DFT results

Meep, on r2SCAN run on TaWSe4 (P-6m2), gap: HSE06, wavelength: 450, period: 100, width: 30, height: 150 finished: wire-grid extinction ratio at 450 nm = 19.2 dB, wire-grid transmittance at 450 nm = 79 %